La₄Si₂O (#139)
functional: MACE-MPA-0 (machine-learned potential)
Hill-averaged shear modulus GH: 23.15 GPa
Hill-averaged Young's modulus: 61.44 GPa
C11: 111.0 GPa
C12: 34.85 GPa
C13: 32.75 GPa
C33: 109.2 GPa

Pb₄SnS₃Se₂ (#139)
functional: MACE-MPA-0 (machine-learned potential)
Hill-averaged shear modulus GH: 22.44 GPa
Hill-averaged Young's modulus: 58.05 GPa
C11: 75.91 GPa
C12: 47.06 GPa
C13: 17.66 GPa
C33: 104.8 GPa

SrOs₂O₆ (#193)
functional: MACE-MPA-0 (machine-learned potential)
Hill-averaged shear modulus GH: 29.44 GPa
Hill-averaged Young's modulus: 79.04 GPa
C11: 175.5 GPa
C12: 99.02 GPa
C13: 47.70 GPa
C33: 87.23 GPa

In3GaP4 (I-42m)
functional: BEEF-vdW
Hill-averaged shear modulus GH: 34.69 GPa
Hill-averaged Young's modulus: 87.59 GPa
C11: 92.40 GPa
C12: 45.81 GPa
C13: 46.02 GPa

Zr₃Pt₄Sb₄ (#121)
functional: r²SCAN
Hill-averaged shear modulus GH: 52.96 GPa
Hill-averaged Young's modulus: 139.0 GPa
C11: 182.3 GPa
C12: 95.41 GPa
C13: 93.46 GPa

Mo₂WIn₃O₁₂ (#12)
functional: SevenNet-l3i5 (machine-learned potential)
Hill-averaged shear modulus GH: 62.38 GPa
Hill-averaged Young's modulus: 167.0 GPa
Poisson's ratio (Voigt–Reuss–Hill average): 0.338
longitudinal wave velocity of the polycrystalline aggregate: 6.206 km s⁻¹
vt (polycrystal): 3.067 km s⁻¹
elastic Debye temperature θD: 439.5 K

NiAu₄Cu₃ (#47)
functional: PET-OMat-S (machine-learned potential)
Hill-averaged shear modulus GH: 27.76 GPa
Hill-averaged Young's modulus: 78.29 GPa
Poisson's ratio (Voigt–Reuss–Hill average): 0.410
longitudinal wave velocity of the polycrystalline aggregate: 3.527 km s⁻¹
vt (polycrystal): 1.378 km s⁻¹
elastic Debye temperature θD: 189.7 K

In2Ga5N7 (R3m)
functional: MACE-MPA-0 (machine-learned potential)
Hill-averaged shear modulus GH: 71.84 GPa
Hill-averaged Young's modulus: 183.4 GPa
C11: 258.7 GPa
C12: 82.55 GPa
C13: 61.44 GPa
C33: 303.1 GPa

Ta₄Nb₂C₃ (#156)
functional: PET-OMat-S (machine-learned potential)
Hill-averaged shear modulus GH: 105.0 GPa
Hill-averaged Young's modulus: 272.5 GPa
C11: 409.7 GPa
C12: 116.2 GPa
C13: 135.6 GPa
C33: 431.9 GPa

CaH₂S₂ (#164), same cell size and shape as SrH₂S₂
functional: rVV10
Hill-averaged shear modulus GH: 7.49 GPa
Hill-averaged Young's modulus: 17.99 GPa
C11: 31.06 GPa
C12: 12.01 GPa
C13: 1.98 GPa

Ca2CPNIBr (Pm)
functional: MACE-MPA-0 (machine-learned potential)
Hill-averaged shear modulus GH: 9.81 GPa
Hill-averaged Young's modulus: 26.25 GPa
Poisson's ratio (Voigt–Reuss–Hill average): 0.338
longitudinal wave velocity of the polycrystalline aggregate: 3.633 km s⁻¹
vt (polycrystal): 1.799 km s⁻¹
elastic Debye temperature θD: 200.6 K

SiS2 (P42/nmc)
functional: MACE-MPA-0+D3(BJ) (machine-learned potential)
Hill-averaged shear modulus GH: 18.36 GPa
Hill-averaged Young's modulus: 46.48 GPa
C11: 139.5 GPa
C12: 7.86 GPa
C13: 9.01 GPa
C33: 31.97 GPa

AgCu (#123)
functional: PET-OMAD-S (machine-learned potential)
Hill-averaged shear modulus GH: 41.60 GPa
Hill-averaged Young's modulus: 112.8 GPa
C11: 196.1 GPa
C12: 85.53 GPa
C13: 119.3 GPa
C33: 143.0 GPa

Rb₂Sc₂Bi₂S (#139)
functional: PET-OMat-S (machine-learned potential)
Hill-averaged shear modulus GH: 14.64 GPa
Hill-averaged Young's modulus: 36.32 GPa
C11: 82.71 GPa
C12: 20.80 GPa
C13: 5.75 GPa
C33: 23.43 GPa

KInSe (Cmcm)
functional: GGA-PBEsol
Hill-averaged shear modulus GH: 13.46 GPa
Hill-averaged Young's modulus: 34.38 GPa
Poisson's ratio (Voigt–Reuss–Hill average): 0.277
longitudinal wave velocity of the polycrystalline aggregate: 3.230 km s⁻¹
vt (polycrystal): 1.794 km s⁻¹
elastic Debye temperature θD: 189.7 K

ordered Cs₀.₅K₀.₅CuC₂ (#123)
functional: SevenNet-0 (machine-learned potential)
Hill-averaged shear modulus GH: 16.38 GPa
Hill-averaged Young's modulus: 41.17 GPa
C11: 26.11 GPa
C12: 11.02 GPa
C13: -5.60 GPa
C33: 304.3 GPa

CuGaSi₂O₆ (#146)
functional: SevenNet-l3i5 (machine-learned potential)
Hill-averaged shear modulus GH: 64.06 GPa
Hill-averaged Young's modulus: 170.2 GPa
C11: 362.6 GPa
C12: 146.2 GPa
C13: 67.72 GPa
C33: 248.3 GPa

Sc6PtAl2 (P-62m)
functional: MACE-MPA-0 (machine-learned potential)
Hill-averaged shear modulus GH: 29.63 GPa
Hill-averaged Young's modulus: 77.03 GPa
C11: 100.7 GPa
C12: 45.43 GPa
C13: 50.02 GPa
C33: 86.07 GPa

TaNbAsSb (Cm)
functional: PET-MAD-S 1.6 (machine-learned potential)
Hill-averaged shear modulus GH: 79.15 GPa
Hill-averaged Young's modulus: 200.9 GPa
Poisson's ratio (Voigt–Reuss–Hill average): 0.269
longitudinal wave velocity of the polycrystalline aggregate: 4.978 km s⁻¹
vt (polycrystal): 2.799 km s⁻¹
elastic Debye temperature θD: 345.4 K

Au₂SnS₂Se (#36)
functional: PET-OMAD-S+D3(BJ) (machine-learned potential)
Hill-averaged shear modulus GH: 7.53 GPa
Hill-averaged Young's modulus: 20.91 GPa
Poisson's ratio (Voigt–Reuss–Hill average): 0.389
longitudinal wave velocity of the polycrystalline aggregate: 2.280 km s⁻¹
vt (polycrystal): 0.973 km s⁻¹
elastic Debye temperature θD: 115.4 K

Na₂ThF₆ (#71)
functional: SevenNet-l3i5 (machine-learned potential)
Hill-averaged shear modulus GH: 20.71 GPa
Hill-averaged Young's modulus: 53.27 GPa
Poisson's ratio (Voigt–Reuss–Hill average): 0.286
longitudinal wave velocity of the polycrystalline aggregate: 3.796 km s⁻¹
vt (polycrystal): 2.079 km s⁻¹
elastic Debye temperature θD: 279.2 K

TiRuRhTl (#216)
functional: PET-OMat-S (machine-learned potential)
Hill-averaged shear modulus GH: 68.96 GPa
Hill-averaged Young's modulus: 183.1 GPa
C11: 257.4 GPa
C12: 136.9 GPa
C44: 75.48 GPa
Poisson's ratio (Voigt–Reuss–Hill average): 0.328

Al4AsSb3 (I-42m)
functional: PET-OMat-S (machine-learned potential)
Hill-averaged shear modulus GH: 30.63 GPa
Hill-averaged Young's modulus: 76.85 GPa
C11: 80.15 GPa
C12: 38.05 GPa
C13: 38.16 GPa
C33: 80.27 GPa

ordered Mg₀.₅Cd₀.₅Se (#164)
functional: GGA-PBEsol
Hill-averaged shear modulus GH: 21.88 GPa
Hill-averaged Young's modulus: 59.20 GPa
C11: 100.3 GPa
C12: 52.38 GPa
C13: 42.44 GPa

Ga₂Al₂NP₃ (#156)
functional: PET-OMat-S (machine-learned potential)
Hill-averaged shear modulus GH: 47.58 GPa
Hill-averaged Young's modulus: 121.1 GPa
C11: 148.3 GPa
C12: 62.60 GPa
C13: 45.19 GPa
C33: 200.0 GPa

Ti4NbW3Cu4 (P-1)
functional: MACE-MPA-0 (machine-learned potential)
Hill-averaged shear modulus GH: 73.30 GPa
Hill-averaged Young's modulus: 193.2 GPa
max. Γ phonon freq. (computed cell): 255.7 1/cm
ΔE vs. I4mm order: 3.578 meV per atom
Poisson's ratio (Voigt–Reuss–Hill average): 0.318
longitudinal wave velocity of the polycrystalline aggregate: 5.236 km s⁻¹

TlMgBiI₆ (#149)
functional: r²SCAN
Hill-averaged shear modulus GH: 5.82 GPa
Hill-averaged Young's modulus: 15.41 GPa
C11: 28.42 GPa
C12: 14.46 GPa
C13: 10.20 GPa

MgC2 (P42/mnm)
functional: rev-vdW-DF2
Hill-averaged shear modulus GH: 27.43 GPa
Hill-averaged Young's modulus: 74.00 GPa
C11: 134.7 GPa
C12: 121.1 GPa
C13: 35.75 GPa

In4BiTe3 (I4/mmm)
functional: PET-MAD-S 1.6 (machine-learned potential)
Hill-averaged shear modulus GH: 20.39 GPa
Hill-averaged Young's modulus: 53.39 GPa
C11: 85.79 GPa
C12: 24.75 GPa
C13: 26.77 GPa
C33: 92.60 GPa

Zr₂AgAuHg₄ (#38)
functional: MACE-MPA-0 (machine-learned potential)
remark: doubtful: it relaxed to a cell whose proportions differ from the given one's by over 8%
Hill-averaged shear modulus GH: 25.24 GPa
Hill-averaged Young's modulus: 69.35 GPa
Poisson's ratio (Voigt–Reuss–Hill average): 0.374
longitudinal wave velocity of the polycrystalline aggregate: 3.129 km s⁻¹
vt (polycrystal): 1.404 km s⁻¹
elastic Debye temperature θD: 171.2 K

Nb₄Ru₄CN₃ (#2)
functional: PET-MAD-S 1.6 (machine-learned potential)
Hill-averaged shear modulus GH: 113.2 GPa
Hill-averaged Young's modulus: 298.1 GPa
max. Γ phonon freq. (computed cell): 689.2 1/cm
ΔE vs. I4mm order: -7.028 meV per atom
Poisson's ratio (Voigt–Reuss–Hill average): 0.317
longitudinal wave velocity of the polycrystalline aggregate: 6.654 km s⁻¹

VMnFeIn (F-43m)
functional: MACE-MPA-0 (machine-learned potential)
Hill-averaged shear modulus GH: 55.94 GPa
Hill-averaged Young's modulus: 145.6 GPa
C11: 167.8 GPa
C12: 99.50 GPa
C44: 77.83 GPa
Poisson's ratio (Voigt–Reuss–Hill average): 0.301